Simulation summary

## amorphous In-Ga-Zn oxide (In:Ga:Zn = 2:1:3), H atom (of a hydroxyl; nearest O at 0.971 and 2.03 Å; its O has Zn at 2.01 Å (which has 5 O), Zn at 2.01 Å (4 O), Zn at 2.02 Å (4 O)) at interstitial H (charge +1; as a hydroxyl; nearest metals Zn at 2.2 Å, Zn at 2.4 Å, Zn at 2.4 Å, Zn at 2.5 Å and Zn at 3.2 Å)
HSE06 on r2SCAN geometries results
remark: such values missed their lab check, which had only other elements; a learned potential made the glass; includes a lasting rearrangement of the glass
NQCC C_Q for ²H: 0.282 MHz
quadrupolar asymmetry parameter η_Q: 0.02

## amorphous In-Ga-Zn oxide (In:Ga:Zn = 2:3:1), H atom (neighbours Ga at 1.61 Å (which has 3 O), In at 2.32 Å (5 O); nearest O at 2.54 and 2.80 Å) at an O vacancy holding two H (charge 0; as two H on metals; the missing O was bonded to 1 In and 2 Ga; nearest metals Ga at 1.8 Å, In at 2.2 Å, Ga at 2.4 Å, Ga at 3.4 Å and Ga at 3.8 Å)
LAK on r2SCAN geometries results
remark: such values missed their lab check, which had only other elements; a learned potential made the glass
NQCC C_Q for ²H: 0.073 MHz
quadrupolar asymmetry parameter η_Q: 0.27